DFT results

| Crystal | Symmetry | Case | Functional | Remark | Result |
|---|---|---|---|---|---|
| V2O5 (vanadia) | I4/mmm | - | LDA | - | density of states within about 0.2 eV of the Fermi level 0.320 states/eV per atom |
| TaCoTi | P3m1 | in the unit cell of TaCoMo | PBE | - | density of states within about 0.2 eV of the Fermi level 1.479 states/eV per atom; mean Fermi velocity 2.213 10⁵ m/s; spin polarisation near the Fermi level 24.23 %; largest spin moment on one atom 0.722 μB |
| AgCu2Sn | R-3m | P = 1.5 GPa | r²SCAN | - | density of states within about 0.2 eV of the Fermi level 0.215 states/eV per atom |
| LiNbCl3 | P6_3/mmc | - | revPBE | doubtful | density of states within about 0.2 eV of the Fermi level 0.475 states/eV per atom |
| MnZnO2 | P3m1 | - | PBEsol | - | density of states within about 0.2 eV of the Fermi level 0.113 states/eV per atom; spin polarisation near the Fermi level 79.13 %; largest spin moment on one atom 4.333 μB |
| Zr3CN2 | I4/mmm | - | r2SCAN+rVV10 | - | density of states within about 0.2 eV of the Fermi level 0.256 states/eV per atom |
| Sc2V2IrCu | P4/mmm | - | PBEsol | - | density of states within about 0.2 eV of the Fermi level 0.817 states/eV per atom |
| cubic SrVO3 | Pm-3m | at 12 GPa | r²SCAN | - | density of states within about 0.2 eV of the Fermi level 0.293 states/eV per atom; spin polarisation near the Fermi level 64.75 % |
| ZrTiN2 | R-3m | - | WC | - | density of states within about 0.2 eV of the Fermi level 0.388 states/eV per atom; mean Fermi velocity 6.859 10⁵ m/s |
| YMnSe3 | P63/mmc | - | revTPSS | doubtful | density of states within about 0.2 eV of the Fermi level 0.221 states/eV per atom; spin polarisation near the Fermi level 81.02 % |
| PdZnPb8 | C222 | +2.4% biaxial strain in (010), no Poisson relaxation | PBEsol | doubtful: the k-mesh, or the interpolation on it, may be too coarse | density of states within about 0.2 eV of the Fermi level 0.530 states/eV per atom |
| NaCl-type tin arsenide | - | - | r²SCAN | - | density of states within about 0.2 eV of the Fermi level 0.307 states/eV per atom; mean Fermi velocity 15.10 10⁵ m/s |
| HfNbO4 | P-4m2 | - | PBEsol | - | density of states within about 0.2 eV of the Fermi level 0.649 states/eV per atom |
| CdCuO2 | P3m1 | - | rSCAN | - | density of states within about 0.2 eV of the Fermi level 0.455 states/eV per atom; spin polarisation near the Fermi level -77.67 %; largest spin moment on one atom 0.626 μB |
| MnP-type iron monophosphide | - | +4.5% biaxial strain in (001), no Poisson relaxation | PBEsol | doubtful | density of states within about 0.2 eV of the Fermi level 0.295 states/eV per atom |
| PbSrNb2O6 | P4/mmm | -1.2% biaxial strain parallel to (001) | PBE | - | density of states within about 0.2 eV of the Fermi level 0.314 states/eV per atom; energy relative to the unstrained cell 4.420 meV/atom; mean in-plane stress, positive in tension -4.499 GPa |
| CuAlTe2 (copper aluminum telluride) | R3m | - | revTPSS | - | density of states within about 0.2 eV of the Fermi level 0.078 states/eV per atom |
| Pt3Ag | Cmmm | -1.5% [001] uniaxial strain, lateral dimensions fixed | PBEsol | - | density of states within about 0.2 eV of the Fermi level 0.857 states/eV per atom; energy relative to the unstrained cell 4.725 meV/atom; uniaxial stress, positive in tension -6.720 GPa |
| W3Mn3Pt2 | P-6m2 | +3% biaxial strain in (11-20), no Poisson relaxation | PBE | - | density of states within about 0.2 eV of the Fermi level 0.983 states/eV per atom; energy relative to the unstrained cell 45.12 meV/atom; mean in-plane stress, positive in tension 15.58 GPa |
| InAuSb2 | P3m1 | - | MS2 | - | density of states within about 0.2 eV of the Fermi level 0.529 states/eV per atom; mean Fermi velocity 6.575 10⁵ m/s |
| YNbSi4 | I4/mmm | - | AM05 | - | density of states within about 0.2 eV of the Fermi level 0.571 states/eV per atom |
| Fe2C | Pnnm | +3% biaxial strain in the (100) plane, other dimensions held | BLYP | - | density of states within about 0.2 eV of the Fermi level 0.848 states/eV per atom; spin polarisation near the Fermi level -55.77 %; largest spin moment on one atom 1.699 μB |
| ReTe2 (rhenium ditelluride) | R3m | - | RPBE | - | density of states within about 0.2 eV of the Fermi level 0.794 states/eV per atom; mean Fermi velocity 2.551 10⁵ m/s |
| Mo6PtAl | Pm-3 | +2% [001] uniaxial strain | r²SCAN | doubtful | density of states within about 0.2 eV of the Fermi level 0.565 states/eV per atom |